Ta at the coincidence interface of Cu(111) with Ti-terminated TiN(111), one solute atom per 0.66 nm², matched at 4:3 surface cells, rotated by 30°, TiN strained by -2.4% and -2.4% by DFT-r2SCAN (remark: not checked against measurements; an idealized interface, with no sites tried inside the TiN) -> segregation energy at the most stable site, relative to a substitutional site in bulk Cu (negative = favorable segregation) -0.51 eV
Co at the [001] Σ13 (510) symmetric tilt grain boundary in fcc Cu, Cu substitutional site, 3.1 Å off the boundary plane, 1 solute/0.98 nm² by DFT-r2SCAN (remark: this method missed its lab check) -> E_seg vs. substitutional solute in bulk Cu (E_seg < 0: segregation favored) 0.01 eV
Sn at the Cu(111)/Ta-terminated rock-salt TaN(111) coincidence interface, substitution at the most open Cu site, coverage one solute per 0.72 nm², 13 and 9 surface cells matched, relative rotation 13.9°, TaN strained -2.3% and -2.3% by DFT-r2SCAN (remark: not checked against measurements; an idealized interface, with no sites tried inside the TaN; the partner has distorted) -> E_seg vs. substitutional solute in bulk Cu (E_seg < 0: segregation favored) -0.24 eV
Mn impurity at the coincidence-matched Cu(111)/Ta(110) (bcc) heterointerface, substituting on the most compressed Cu site, one solute atom per 0.78 nm², matched at 14:10 surface cells, rotated by 10.2°, Ta strained by 3.1% and -2.7% by DFT-r2SCAN (remark: not checked against measurements; an idealized interface, with no sites tried inside the Ta) -> E_seg vs. substitutional solute in bulk Cu (E_seg < 0: segregation favored) 0.06 eV
Mn at the Cu(111)/N-terminated wurtzite AlN(000-1) coincidence interface, solute on an Cu site 0.8 Å from the interface, one per 0.72 nm², 13:9 cell match, 13.9° rotation, AlN strain -2.2% and -2.2% by DFT-r2SCAN (remark: not checked against measurements; an idealized interface, with no sites tried inside the AlN) -> E_seg vs. substitutional solute in bulk Cu (E_seg < 0: segregation favored) -1.10 eV
Ti at the Cu(111)/α-quartz SiO₂(0001) coincidence interface with O-terminated SiO₂, substituting for Cu on the interface plane, one solute atom per 0.66 nm², matched at 4:1 surface cells, rotated by 0°, SiO2 strained by 2.8% and 2.8% by DFT-r2SCAN (remark: not checked against measurements; an idealized interface, with no sites tried inside the SiO2; the solute relaxes over 1 Å off that site) -> E_seg vs. substitutional solute in bulk Cu (E_seg < 0: segregation favored) -1.92 eV
Pd at the coincidence heterointerface formed by Ta-terminated trigonal Ta₂N(0001) and Cu(111), solute on an Cu site 1.0 Å from the interface, one per 0.72 nm², 13:9 cell match, 13.9° rotation, Ta₂N strain -1.2% and -1.2% by DFT-r2SCAN (remark: not checked against measurements; an idealized interface, with no sites tried inside the Ta2N) -> E_seg vs. substitutional solute in bulk Cu (E_seg < 0: segregation favored) -0.07 eV
Cr segregant at the coincidence interface between Cu(111) and β-Si₃N₄(0001), 0.50 nm² of interface per solute atom, surface cell ratio 9:1, relative rotation 0°, residual Si₃N₄ strain -0.3% / -0.3% by RPBE (remark: not checked against measurements; an idealized interface, with no sites tried inside the Si3N4) -> segregation energy at the most stable site, relative to a substitutional site in bulk Cu (negative = favorable segregation) -0.61 eV
Pd at the Cu(111)/Ru(0001) coincidence interface, 1 solute per 0.72 nm², 13:12 surface unit cell match, twist angle 16.1°, Ru strain -2.7% and -2.7% by RPBE (remark: not checked against measurements; an idealized interface, with no sites tried inside the Ru) -> segregation energy at the most stable site, relative to a substitutional site in bulk Cu (negative = favorable segregation) -0.02 eV
Mn at the coincidence interface of Cu(111) with W(110), one solute atom per 1.11 nm², matched at 10:8 surface cells, rotated by 5.3°, W strained by -0.3% and -2.3% by RPBE (remark: not checked against measurements; an idealized interface, with no sites tried inside the W) -> segregation energy at the most stable site, relative to a substitutional site in bulk Cu (negative = favorable segregation) -0.21 eV
S at the coincidence interface of Cu(111) with C-terminated 3C-SiC(-1-1-1), one solute atom per 0.72 nm², matched at 13:9 surface cells, rotated by 13.9°, SiC strained by -1.4% and -1.4% by DFT-r2SCAN (remark: not checked against measurements; an idealized interface, with no sites tried inside the SiC) -> segregation energy at the most stable site, relative to a substitutional site in bulk Cu (negative = favorable segregation) -1.04 eV